Calculated properties

formula & case & method & remark & result \\
\hline
gas-phase dissociation GeH2(OMe)2 → GeH(OMe)2 + H & - & r2SCAN-D4//ωB97X-D3(BJ) & not checked against measurements & 0 K bond dissociation energy 3.33 eV \\
amorphous InGaZnO4 of low density (5.53 g/cm³) & mean spectrum of 8 random O atoms, defect-free, quenched sample 3, 1 eV broadening, energy scale calibrated to ZnO's measured peak & r2SCAN with a full core hole & not checked against measurements; a learned potential made the glass & O K-edge XANES peak height (absolute cross section, peak 1 of 2) 0.93 Mb; O K-edge XANES peak height (absolute cross section, 2nd of 2 peaks) 0.74 Mb \\
NiAl (CsCl prototype), Σ3 (111)[1$\bar{1}$0] symmetric tilt grain boundary, Cu on Al site & 0.57 nm² per solute atom & GGA-PBEsol & not checked against measurements & Rice-Wang change in work of separation per solute atom, solute at its most stable site on either fracture surface (negative if embrittling) -0.01 eV \\
sinoite (Si$_2$N$_2$O) & Fe replacing Si (FeSi), charge 0, spin 2, about C1 symmetry, nucleus: Si with 1 O at 1.62 Å and 3 N at 1.71 to 1.73 Å, 2.98 Å from the atom with the most spin & HSE06 & the isotropic part lacks core polarization & ²⁹Si isotropic hf coupling (A$_{xx}$ + A$_{yy}$ + A$_{zz}$)/3 -5.43 MHz; ²⁹Si anisotropic HFCC A$_{aniso}$ (A∥ = A$_{iso}$ + 2A_aniso) -0.73 MHz \\